Computed values

Q: What does r2SCAN with HSE06 band edges give for the PdBi2/SiGe (001) metal-semiconductor junction (remark: this method failed its lab check)?
A: The n-type barrier height is 0.76 eV and the p-type barrier height is 0.27 eV.

Q: What does r2SCAN with HSE06 band edges give for Au on 6H-SiC(0001) (remark: this method failed its lab check)?
A: The n-type barrier height is 1.40 eV and the p-type barrier height is 1.51 eV.
Experimentally, Au on SiC (6H) has a Schottky barrier for electrons of 1.4 eV (single crystal, (0001) face, n-type, ex-situ cleaned, XPS) and a Schottky barrier for holes of 1.43 eV (single crystal, (0001) face, p-type, IV).

Task: estimate the r2SCAN with HSE06 band edges result for the Ca2In/germanium (001) metal-semiconductor junction (remark: this method failed its lab check).
Answer: n-type barrier height 0.58 eV and p-type barrier height 0.08 eV

Q: What does r2SCAN with HSE06 band edges give for the LaPd5/H-terminated diamond (111) metal-semiconductor junction (remark: this method failed its lab check)?
A: The n-type barrier height is 3.54 eV and the p-type barrier height is 1.76 eV.

Q: What does r2SCAN with HSE06 band edges give for TiCr2 on CdSe(10-10) (remark: this method failed its lab check)?
A: The n-type barrier height is -0.16 eV and the p-type barrier height is 1.58 eV.

Q: What does r2SCAN with hybrid band edges give for amorphous Ti0.7Ca0.3O1.7 on 4H-SiC (remark: a learned potential made the glass; this method failed a lab check: barrier for electrons)?
A: The band offset CBM(insulator) − CBM(semiconductor) is -0.303 eV.

Q: What does r2SCAN+rVV10 with HSE06 band edges give for AgCd2GaS4 (100) [Pmn21] with a nickel disilicide (111) [Fm-3m] overlayer (remark: this method failed a lab check: a barrier's change between two metals on one substrate)?
A: The n-type barrier height is 0.31 eV and the p-type barrier height is 1.91 eV.

Q: What does hybrid DFT (HSE06) give for Si(001)/PtSi(001) heterointerface with In atoms occupying Si sites (incorporated dose: 0.84x10^14 at/cm2) (remark: an idealized interface; the same calculation in r2SCAN failed its lab check)?
A: The Φ_Bn is 0.93 eV and the p-type Schottky barrier height is 0.22 eV.

Task: estimate the r2SCAN with HSE06 band edges result for the ytterbium/gallium antimonide (110) metal-semiconductor junction (remark: this method failed a lab check: a barrier's change between two contacts on one III–V crystal; this method failed a lab check: a barrier's change between two nitrides or other such compounds on Si or Ge).
Answer: n-type barrier height 0.16 eV and p-type barrier height 0.38 eV

Q: What does r2SCAN+rVV10 with HSE06 band edges give for boron nitride (0001) [P63/mmc] with a cobalt (0001) [P63/mmc] overlayer (remark: this method failed a lab check: a barrier's change between two metals on one substrate)?
A: The n-type barrier height is 2.41 eV and the p-type barrier height is 3.11 eV.

Q: What does r2SCAN with HSE06 band edges give for the TaNi3/F-terminated diamond (111) metal-semiconductor junction (remark: this method failed its lab check)?
A: The n-type barrier height is 1.12 eV and the p-type barrier height is 4.18 eV.

Q: What does r2SCAN with HSE06 band edges give for the RhGa/germanium (110) metal-semiconductor junction (remark: this method failed its lab check)?
A: The n-type barrier height is 0.41 eV and the p-type barrier height is 0.25 eV.

Task: estimate the r2SCAN with HSE06 band edges result for Zr3Si2 on Si(001), with segregated Al (remark: this method failed its lab check).
Answer: n-type barrier height 0.21 eV and p-type barrier height 0.91 eV

Q: What does r2SCAN with hybrid band edges give for amorphous Si0.6Ga0.4O1.8 on 1L-MoS2 (remark: a learned potential made the glass; this method failed its lab check)?
A: The band offset CBM(insulator) − CBM(semiconductor) is 1.469 eV and the band offset VBM(semiconductor) − VBM(insulator) is 3.758 eV.

Q: What does r2SCAN+rVV10 with HSE06 band edges give for copper (111) deposited on hafnium oxide (100) (polar orthorhombic hafnia type)?
A: The n-type barrier height is 1.88 eV.

Q: What does hybrid DFT (HSE06) give for P in place of Si at the interface of TiN(111) on 4H-SiC(0001) (3.05×10¹⁴ per cm²) (remark: the cell has a built-in field; a lone dopant may differ; an idealized interface; the same calculation in r2SCAN failed its lab check on Si and Ge)?
A: The Φ_Bn is 0.42 eV and the p-type Schottky barrier height is 2.71 eV.

Task: estimate the r2SCAN with hybrid band edges result for amorphous Al0.8Sm0.2O1.5 on gallium nitride (remark: a learned potential made the glass; this method failed a lab check: barrier for electrons; 4f levels left out).
Answer: band offset CBM(insulator) − CBM(semiconductor) 2.218 eV

Q: What does r2SCAN with HSE06 band edges give for the LaZn/aluminum nitride (10-10) metal-semiconductor junction (remark: this method failed its lab check)?
A: The n-type barrier height is 2.71 eV and the p-type barrier height is 2.90 eV.

Task: estimate the r2SCAN with HSE06 band edges result for the yttrium monosilicide/SiGe (001) metal-semiconductor junction.
Answer: n-type barrier height 0.55 eV and p-type barrier height 0.48 eV

Task: estimate the r2SCAN+rVV10 with HSE06 band edges result for P63/mcm Sc5Si3(0001) on P4/mmm K2PtCl4(100) (remark: this method failed a lab check: a barrier's change between two metals on one substrate).
Answer: n-type barrier height 0.46 eV and p-type barrier height 2.61 eV

Task: estimate the r2SCAN with HSE06 band edges result for MgB2 on 3C-SiC(001) (remark: this method failed its lab check).
Answer: n-type barrier height 0.31 eV and p-type barrier height 1.92 eV

Q: What does r2SCAN+rVV10 with HSE06 band edges give for K(110) on ThO2(111) (fluorite structure)?
A: The n-type barrier height is 1.04 eV.

Task: estimate the r2SCAN with HSE06 band edges result for the TaPt2/diamond (001) metal-semiconductor junction (remark: this method failed its lab check).
Answer: n-type barrier height 4.18 eV and p-type barrier height 1.12 eV

Q: What does r2SCAN+rVV10 with HSE06 band edges give for Rh(111) on Sc2O3(110) (bixbyite structure)?
A: The n-type barrier height is 2.51 eV.